DFT results

1. a-Si₃N₄ with an areal density of 4.3 per nm² for NH₂ and 4.3 per nm² for NH, reaction N-H* + MoCl5 → N-MoCl4* + HCl at a full inhibitor layer of benzenethiol (bound by PhSH + NH2* → C6H5S* + NH3; 3.4 per nm²), less one molecule per cell,, in-plane cell area 1.16 nm², pressure of the gas 10 Pa: transition-state theory on HSE06-D3(BJ)//r²SCAN+rVV10 (remark: not checked against measurements; from a constrained structure, not a true saddle; its edge-sharing tetrahedra may be unusually reactive; one patch of a glass that a learned potential made; the slab has a lower form; with estimated vibrations) log10(r_net / s⁻¹) per site at 250 °C, competing reactions neglected 4.1, log10(r_net / s⁻¹) per site at 400 °C, competing reactions neglected 4.1, log10(r_net / s⁻¹) per site at 550 °C, competing reactions neglected 3.8
2. amorphous SiO₂ surface with an OH density of 4.1 nm⁻², reaction C2H2N3* + H2 → triazole + H* at a full inhibitor layer of 1,2,4-triazole (bound by triazole + OH* → C2H2N3* + H2O; 3.4 per nm²), in-plane cell area 1.45 nm², pressure of the gas 10 Pa: transition-state theory on optB88-vdW//r²SCAN+rVV10 (remark: r2SCAN+rVV10 missed its lab check on layers' densities and losses; one patch of a glass that a learned potential made; the loss may only thin the layer; the slab has a lower form) log10(r_net / s⁻¹) per site at 150 °C, competing reactions neglected -13.9, log10(r_net / s⁻¹) per site at 250 °C, competing reactions neglected -10.8, log10(r_net / s⁻¹) per site at 350 °C, competing reactions neglected -8.7, log10(r_net / s⁻¹) per site at 450 °C, competing reactions neglected -7.1
3. amorphous TiO₂ surface with an OH density of 4.1 nm⁻², reaction O-H* + Ru(EtCp)2 → O-Ru(EtCp)* + EtCpH (Ru(EtCp)2 = bis(ethylcyclopentadienyl)ruthenium) at a full inhibitor layer of pyridine (bound by pyridine + H* → C5H6N*; 1.4 per nm²), in-plane cell area 1.46 nm², pressure of the gas 10 Pa: transition-state theory on HSE06-D3(BJ)//r²SCAN+rVV10 (remark: not checked against measurements; one patch of a glass that a learned potential made; the reference layer relaxed to a lower form; with estimated vibrations) log10(r_net / s⁻¹) per site at 150 °C, competing reactions neglected -20.7, log10(r_net / s⁻¹) per site at 250 °C, competing reactions neglected -17.1, log10(r_net / s⁻¹) per site at 350 °C, competing reactions neglected -14.6
4. bare Mo(110), reaction C5H13O2Si* + H2O → C5H14O3Si + H* at a full inhibitor layer of trimethoxy(propyl)silane (bound by Si(nPr)(OMe)3 → SiC5H13O2* + CH2O* + ½ H2; 2.0 per nm²), 1.54 nm² cell, gas at 10 Pa: transition-state theory on rev-vdW-DF2//r²SCAN+rVV10 (remark: r2SCAN+rVV10 missed its lab check on layers' densities and losses; a higher saddle may lie on the way; a lower path may exist; the loss may only thin the layer; with estimated vibrations) log10(r_net / s⁻¹) per site at 150 °C, competing reactions neglected -16.1, log10(r_net / s⁻¹) per site at 250 °C, competing reactions neglected -12.8, log10(r_net / s⁻¹) per site at 350 °C, competing reactions neglected -10.5, log10(r_net / s⁻¹) per site at 450 °C, competing reactions neglected -8.8
5. clean Ru(0001) surface, reaction Hf(NMe2)4 → C8H23HfN4* + H* (by C-H scission; Hf(NMe2)4 = tetrakis(dimethylamido)hafnium) at a full inhibitor layer of thiophene (bound by thiophene → C4H4S*; 2.5 per nm²), less one molecule per cell,, in-plane cell area 1.57 nm², pressure of the gas 10 Pa: transition-state theory on r²SCAN+rVV10 (remark: not checked against measurements; assumes that the H is carried off; with estimated vibrations) log10(r_net / s⁻¹) per site at 150 °C, competing reactions neglected 4.1, log10(r_net / s⁻¹) per site at 250 °C, competing reactions neglected 4.1, log10(r_net / s⁻¹) per site at 350 °C, competing reactions neglected 3.9
6. amorphous Al₂O₃ surface with an OH density of 7.2 nm⁻², reaction C5H15N2Si* + H* → CH4 + C4H12N2Si* at a full inhibitor layer of tris(dimethylamino)(methyl)silane (bound by SiMe(NMe2)3 + H* → SiC5H15N2* + C2H7N; 1.8 per nm²), 1.11 nm² supercell: transition-state theory on ωB97M-V//r²SCAN+rVV10 (remark: r2SCAN+rVV10 missed its lab check on layers' densities and losses; one patch of a glass that a learned potential made; the slab has a lower form; with estimated vibrations) log10(r_net / s⁻¹) per site at 150 °C, competing reactions neglected -5.8, log10(r_net / s⁻¹) per site at 250 °C, competing reactions neglected -2.0, log10(r_net / s⁻¹) per site at 350 °C, competing reactions neglected 0.5, log10(r_net / s⁻¹) per site at 450 °C, competing reactions neglected 2.4
7. clean W(110) surface, reaction SiH3(NiPr2) → SiH2(NiPr2)* + H* (SiH3(NiPr2) = (diisopropylamino)silane) at a full inhibitor layer of (dimethylamino)trimethylsilane (bound by SiMe3(NMe2) → SiC5H14N* + ½ H2; 2.0 per nm²), less one molecule per cell,, in-plane cell area 1.48 nm², pressure of the gas 10 Pa: transition-state theory on r²SCAN+rVV10 (remark: not checked against measurements; assumes that the H is carried off; with estimated vibrations) log10(r_net / s⁻¹) per site at 150 °C, competing reactions neglected 4.3, log10(r_net / s⁻¹) per site at 250 °C, competing reactions neglected 4.3, log10(r_net / s⁻¹) per site at 350 °C, competing reactions neglected 4.3
8. hydroxylated monoclinic ZrO2(-111), with 4.5 bridging OH per nm², reaction O-H* + Ru(tmm)(CO)3 → O-Ru(CO)3(tmm·H)* (Ru(tmm)(CO)3 = tricarbonyl(trimethylenemethane)ruthenium) at a full inhibitor layer of butanal (bound by butanal + H* → C4H9O*; 3.0 per nm²), 1.33 nm² cell, gas at 10 Pa: transition-state theory on optB88-vdW//r²SCAN+rVV10 (remark: not checked against measurements; from a constrained structure, not a true saddle; the product can fall back, so it assumes a further step that takes 1 s; the true top may be higher; with estimated vibrations) log10(r_net / s⁻¹) per site at 150 °C, competing reactions neglected -21.9, log10(r_net / s⁻¹) per site at 250 °C, competing reactions neglected -20.3, log10(r_net / s⁻¹) per site at 350 °C, competing reactions neglected -19.2